Simulation summary

Calculations on GaGe2Sb (I-42d) with r2SCAN+rVV10 yield an elongation of the equilibrium crystal habit of 1, a particle flatness (Wulff model) of 1.06, a ⟨γ⟩_Wulff of 0.839 J m⁻², a formation energy of a 5 nm nanoparticle of 0.179 eV/atom and a degree of sphericity of the equilibrium crystal habit of 0.94. With r²SCAN, we obtain for a neutral Zr vacancy in ZrCuAu (I4mm) a M_tot(with vacancy) − M_tot(pristine) of -1.48 μB. Calculations on CoPt5 (Cmmm) with r²SCAN yield a V/N of 14.8 Å3/atom. Calculations on a (010)-oriented TaAlB surface (Cmcm) with the study of adsorption in HSE06 (starting from r2SCAN's structures) yield an E_ad of O using HSE06 of -1.407 eV.